Simulation summary

Calculations on α-ThSi2-type lanthanum disilicide with r²SCAN yield a D(E) averaged from about 0.4 eV below to about 0.4 eV above E_F of 0.427 states/eV per atom. With GGA-PBEsol, we obtain for HfZrCN (P3m1) (superlattice period 2 + 2) a D(E) averaged from about 0.4 eV below to about 0.4 eV above E_F of 0.250 states/eV per atom. With r²SCAN, we obtain for Ti2MoWCN (Imm2) (1 + 1 superlattice) a D(E) averaged from about 0.4 eV below to about 0.4 eV above E_F of 0.651 states/eV per atom. With GGA-PBE, we obtain for RuFe2 (Fmmm) a D(E) averaged from about 0.4 eV below to about 0.4 eV above E_F of 1.101 states/eV per atom, a spin polarization near E_F of 8.12 % and a maximum spin magnetic moment on a single atom of 2.559 μ_B. With r²SCAN, we obtain for lanthanum digermanide (LaGe₂) (P6/mmm) a D(E) averaged from about 0.4 eV below to about 0.4 eV above E_F of 0.582 states/eV per atom. Calculations on TiReS₂Te₂ (P3m1) with r2SCAN+rVV10 yield a D(E) averaged from about 0.4 eV below to about 0.4 eV above E_F of 0.730 states/eV per atom. With GGA-PBEsol, we obtain for HfTi (P-6m2) (superlattice period 1 + 1) a D(E) averaged from about 0.4 eV below to about 0.4 eV above E_F of 1.107 states/eV per atom, an isotropically averaged Drude plasma energy of 3.851 eV, an ω_p (basal plane) of 3.917 eV, a c-axis Drude plasma frequency of 3.715 eV, an orientation-averaged ρλ product of 13.00 10⁻¹⁶ Ω m² and an in-plane ρλ product of 13.39 10⁻¹⁶ Ω m². Calculations on MoWAl₂N₄ (P3m1) (superlattice period 2 + 2) with GGA-PBEsol yield a D(E) averaged from about 0.4 eV below to about 0.4 eV above E_F of 0.585 states/eV per atom. Calculations on Zr₂SSeTe₂ (P3m1) with DFT-LDA yield a D(E) averaged from about 0.4 eV below to about 0.4 eV above E_F of 0.278 states/eV per atom. With r²SCAN, we obtain for Ga₄PAsSb₂ (Cm) a D(E) averaged from about 0.4 eV below to about 0.4 eV above E_F of 0.034 states/eV per atom. With GGA-PBEsol, we obtain for Na₆ZnAlSn (C2/m) (superlattice period 2 + 2) a D(E) averaged from about 0.4 eV below to about 0.4 eV above E_F of 0.355 states/eV per atom. With GGA-PBEsol, we obtain for Ag₂CuSn (Pm) a D(E) averaged from about 0.4 eV below to about 0.4 eV above E_F of 0.265 states/eV per atom.